First-principles data

(CH3)2NNH2(ads) → CH3N(CH2)NH2(ads) + H(ads) on Mo(110) at an O precoverage of 10.7 nm⁻², in-plane cell area 1.12 nm² by r2SCAN+rVV10//rev-vdW-DF2 (remark: the same calculation in rev-vdW-DF2 missed its lab check on clean surfaces' barriers; the layer has a lower arrangement that the search missed; the barrier may be too high, as the path starts above the reactants' lowest state; the layer rearranges into a higher form than its reference, and a lower one may exist) -> transition-state energy relative to that on the clean surface, both referenced to the gas phase 0.95 eV
reaction Al(CH3CH(CH2)CH3)3* → Al(CH3CH(CH2)CH3)2* + CH3CH(CH2)CH3* on Al/Sc-terminated Al3Sc(111) precovered with 2.0 acac per nm², 2.03 nm² cell, acac: acetylacetonate by rev-vdW-DF2 (remark: this method missed its lab check on clean surfaces' barriers; the layer rearranges into a higher form than its reference, and a lower one may exist; it binds differently on the clean surface) -> transition-state energy relative to that on the clean surface, both referenced to the gas phase 0.75 eV
reaction Ru(CH2CHCH2)2(cod)* → Ru(CH2CHCH2)(cod)* + CH2CHCH2* on Ru(0001) precovered with 10.1 H per nm², 1.59 nm² cell, cod: 1,5-cyclooctadiene by RPBE//rev-vdW-DF2 (remark: the search may have missed a lower arrangement of the layer; the clean surface's value is doubtful) -> transition-state energy relative to that on the clean surface, both referenced to the gas phase 0.28 eV
reaction Rh(Me-amd)(CO)2* → Rh(CO)2* + Me-amd* on Rh(111) precovered with 1.9 Me-amd per nm², 1.57 nm² cell, Me-amd: N,N'-dimethylacetamidinate by r2SCAN+rVV10//rev-vdW-DF2 (remark: the same calculation in rev-vdW-DF2 missed its lab check on clean surfaces' barriers; the saddle has no imaginary mode on a rigid slab; the saddle is mainly another motion than the bond's breaking; the slab's lower magnetic state isn't used; it binds differently on the clean surface) -> transition-state energy relative to that on the clean surface, both referenced to the gas phase 0.04 eV
dissociative step SiH2SiH2* → 2 SiH2* on the Si-terminated Mo3Si(110) slab precovered to 5.9 O nm⁻², in-plane cell area 1.35 nm² by optB88-vdW//rev-vdW-DF2 (remark: the same calculation in rev-vdW-DF2 missed its lab check on clean surfaces' barriers; the saddle has no imaginary mode on a rigid slab; the layer rearranges into a higher form than its reference, and a lower one may exist) -> transition-state energy relative to that on the clean surface, both referenced to the gas phase -0.02 eV
reaction Ir(EtCp)(CO)2* + O* → Ir(cyclo[C(CHCH3)CHCHCHCH])(CO)2* + OH* on Ir(111) precovered with 7.4 O per nm², in-plane cell area 1.61 nm² by rev-vdW-DF2 (remark: this method missed its lab check on clean surfaces' barriers; the clean surface's cell may differ in width) -> transition-state energy relative to that on the clean surface, both referenced to the gas phase 2.34 eV
reaction NiCp2* → Ni(cyclo[CCHCHCHCH])(Cp)* + H* on Ni/Si-terminated NiSi(111) precovered with 2.6 N(CH3)2 per nm², in-plane cell area 1.54 nm² by RPBE//rev-vdW-DF2 -> transition-state energy relative to that on the clean surface, both referenced to the gas phase 1.11 eV
reaction Si2Cl6* → 2 SiCl3* on Si-terminated tetragonal MoSi2(112) precovered with 1.8 C6H6 per nm², in-plane cell area 1.65 nm² by RPBE//rev-vdW-DF2 (remark: the clean surface's value is doubtful; only an estimate, as no saddle converged; the clean surface's cell may differ in width; further bonds break past the saddle) -> transition-state energy relative to that on the clean surface, both referenced to the gas phase 1.21 eV
surface reaction SiH2Cl2* → SiH2Cl* + Cl* on CoSi (100), Co/Si-terminated, carrying 1.9 EtCp per nm² beforehand, in-plane cell area 1.56 nm² by r2SCAN+rVV10//rev-vdW-DF2 (remark: the same calculation in rev-vdW-DF2 missed its lab check on clean surfaces' barriers; the barrier may be too high, as the path starts above the reactants' lowest state; the slab's lower magnetic state isn't used; the clean surface's value is doubtful; the clean surface's cell may differ in width) -> transition-state energy relative to that on the clean surface, both referenced to the gas phase 0.18 eV
Ta(CH3)3Cl2(ads) → Ta(CH2)(CH3)2Cl2(ads) + H(ads) on Al3Ta(110) (Al termination, Ta precoverage 17.9 nm⁻²), in-plane cell area 1.4 nm² by rev-vdW-DF2 (remark: this method missed its lab check on clean surfaces' barriers; it binds differently on the clean surface) -> transition-state energy relative to that on the clean surface, both referenced to the gas phase -5.27 eV
reaction Ru(acac)3* → Ru(CH3C(O)CC(CH3)O)(acac)2* + H* on Al-terminated RuAl(100) precovered with 14.9 Al per nm², 1.61 nm² cell, acac: acetylacetonate by rev-vdW-DF2 (remark: this method missed its lab check on clean surfaces' barriers; the barrier may be far too high, as the path may not begin at the reactant's lowest pose; the layer is metastable; the barrier may be too low, as DFT didn't follow the whole path; it binds differently on the clean surface) -> transition-state energy relative to that on the clean surface, both referenced to the gas phase -0.62 eV
reaction Ru(chd)(CO)3* → Ru(chd)(CO)2* + CO* on Ru/Si-terminated CsCl-type RuSi(110) precovered with 12.9 Si per nm², 1.7 nm² cell, chd: 1,3-cyclohexadiene by rev-vdW-DF2 (remark: this method missed its lab check on clean surfaces' barriers; the clean surface was searched harder than the layer; it binds differently on the clean surface) -> transition-state energy relative to that on the clean surface, both referenced to the gas phase 1.72 eV
reaction Al(C2H5)* → Al* + C2H5* on Al-terminated Al3Ti(110) precovered with 10.7 C per nm², in-plane cell area 1.4 nm² by optB88-vdW//rev-vdW-DF2 (remark: the same calculation in rev-vdW-DF2 missed its lab check on clean surfaces' barriers; the layer has a lower arrangement that the search missed; the surface itself rearranges; may include a further rebuilding of the surface) -> transition-state energy relative to that on the clean surface, both referenced to the gas phase -1.52 eV
loss of SiH3 from adsorbed Si3H8, giving SiH3SiH2* and SiH3*, on Si-terminated NbSi2(10-12) already carrying 7.8 CH3 per nm², in-plane cell area 1.53 nm² by optB88-vdW//rev-vdW-DF2 (remark: the same calculation in rev-vdW-DF2 missed its lab check on clean surfaces' barriers; the saddle has no imaginary mode on a rigid slab; the surface itself rearranges; the layer rearranges into a higher form than its reference, and a lower one may exist; may include a further rebuilding of the surface; it binds differently on the clean surface; the clean surface's value is doubtful; further bonds break past the saddle) -> transition-state energy relative to that on the clean surface, both referenced to the gas phase 1.95 eV
SiH2I2(ads) → SiHI2(ads) + H(ads) on CoSi2(111) (Si termination, Cl precoverage 9.0 nm⁻²), in-plane cell area 1.12 nm² by rev-vdW-DF2 (remark: this method missed its lab check on clean surfaces' barriers; the surface itself rearranges; the layer rearranges into a higher form than its reference, and a lower one may exist; may include a further rebuilding of the surface; the clean surface's value is doubtful) -> transition-state energy relative to that on the clean surface, both referenced to the gas phase 1.94 eV